Simulation summary

With OFR2, we obtain for a H_i^0 center in GeSi3C3Sn (P3m1) (48 atoms/cell) (remark: doubtful: the cells may differ in a second way, such as a distortion that only some of them made, so their differences needn't come from the stated change) a DOS near EF (about ±0.4 eV) of 0.118 states/eV per atom. Calculations on a neutral Hg vacancy (site 1 of 3) in CdHg6ZnS8 (P-42m) (32-atom cell) with DFT-r2SCAN yield a calculated max. energy gap near EF of 0.591 eV and a calculated energy gap between occupied and unoccupied states of 0.000 eV.